DFT results

In the lab, Pd3Te (phase not stated) shows a band gap of 0 eV (a metal, no gap). According to PW91, Pd$_{3}$Te (Fm-3m) has a calculated band gap of 0.0 eV. Measurements on PbTe (Fm-3m) find a band gap of 0.31 eV (cubic, 298 K). According to HSE06, rock-salt PbTe (Fm-3m) has a calculated band gap of 1.1 eV. According to PBEsol, CsTiICl$_{2}$ (P4/mmm) (-2.25% [100] uniaxial strain) has a calculated band gap of 0.0 eV. According to PBEsol, Ge4SeS3 (Pm-3m) has a calculated band gap of 0.0 eV.